DFT results

Task: estimate the r²SCAN+rVV10 result for CdPo in F$\bar{4}$3m.
Answer: formation enthalpy -0.30 eV per atom

Q: What does r²SCAN+rVV10 give for Li$_2$MgSiSe$_4$ in Pna2$_1$?
A: The formation enthalpy is -1.13 eV per atom.

Q: What does r2SCAN give for UIrCP in P4/nmm?
A: The formation enthalpy is -0.54 eV per atom.

Task: estimate the r2SCAN result for FeSbAs in Pmn2$_1$.
Answer: formation enthalpy -0.01 eV per atom

Q: What does r²SCAN+rVV10 give for SrHfS$_4$ in P4$_2$/mmc?
A: The formation enthalpy is -1.58 eV per atom.

Task: estimate the r2SCAN result for Ti3Pt3Al2 in P63/mcm.
Answer: formation enthalpy -0.97 eV per atom

Task: estimate the r2SCAN result for TaFeCo$_2$ in Fm$\bar{3}$m.
Answer: formation enthalpy -0.15 eV per atom

Q: What does r²SCAN+rVV10 give for CsAg5TeS2 in P4/mmm?
A: The formation enthalpy is -0.38 eV per atom.

Task: estimate the r²SCAN+U result for tetragonal LiYO$_2$ in I4$_1$/amd.
Answer: formation enthalpy -3.22 eV per atom

Task: estimate the r²SCAN0 result for AcAlF$_6$ in R$\bar{3}$m.
Answer: formation enthalpy -4.35 eV per atom

Task: estimate the r2SCAN result for Hf2SnC MAX phase in P63/mmc.
Answer: formation enthalpy -0.83 eV per atom

Q: What does PBE give for CaMn$_2$Ge$_2$ in I4/mmm?
A: The formation enthalpy is -0.33 eV per atom.

Task: estimate the PBE result for Ta3Ru2Ir5Cu10 in P4/mmm.
Answer: formation enthalpy -0.24 eV per atom

Task: estimate the r²SCAN+U result for KLa$_2$FeO$_4$ in P$\bar{6}$m2.
Answer: formation enthalpy -2.73 eV per atom

Task: estimate the r2SCAN result for FeNi$_3$P$_2$ in Pn$\bar{3}$m.
Answer: formation enthalpy -0.47 eV per atom

Q: What does r2SCAN give for MgFe$_5$As$_3$ in P4/nmm?
A: The formation enthalpy is -0.14 eV per atom.

Task: estimate the PBE result for CrOI in Pmmn.
Answer: formation enthalpy -1.15 eV per atom

Q: What does PBE give for Na3Se in Pm-3m?
A: The formation enthalpy is -0.55 eV per atom.

Task: estimate the r2SCAN result for AgCu3V4O12 in Im-3.
Answer: formation enthalpy -1.85 eV per atom

Q: What does r2SCAN give for NaRhGeO$_4$ in P$\bar{6}$?
A: The formation enthalpy is -1.55 eV per atom.

Task: estimate the r2SCAN result for Rb2La4O7 in R3m.
Answer: formation enthalpy -3.11 eV per atom

Q: What does r2SCAN give for K$_4$Tl$_2$O$_3$ in C2/m?
A: The formation enthalpy is -1.10 eV per atom.

Q: What does r2SCAN give for NdZn in Cmcm?
A: The formation enthalpy is -0.30 eV per atom.

Task: estimate the PBE result for Rb$_4$SnO$_3$ in P$\bar{1}$.
Answer: formation enthalpy -1.26 eV per atom

Q: What does r2SCAN give for Ce$_4$Rh$_{12}$Si in Im$\bar{3}$m?
A: The formation enthalpy is -0.75 eV per atom.

Task: estimate the r2SCAN result for Ba2AlUO6 in Fm-3m.
Answer: formation enthalpy -3.41 eV per atom

Q: What does PBE give for AlHF$_2$ in Ima2?
A: The formation enthalpy is -2.32 eV per atom.

Q: What does r²SCAN+D4 give for OH$_2$I$_2$ in C2/m (non-spin-polarized)?
A: The formation enthalpy is -0.55 eV per atom.

Task: estimate the r²SCAN+rVV10 result for Tl$_5$Be$_3$F$_{11}$ in P3m1.
Answer: formation enthalpy -2.69 eV per atom

Q: What does r²SCAN+rVV10 give for ZnS2 in P-421m?
A: The formation enthalpy is -0.50 eV per atom.

Q: What does r2SCAN give for SrAu$_2$ in Fd$\bar{3}$m?
A: The formation enthalpy is -0.62 eV per atom.

Task: estimate the r2SCAN result for beta-CaAlF$_5$.
Answer: formation enthalpy -4.02 eV per atom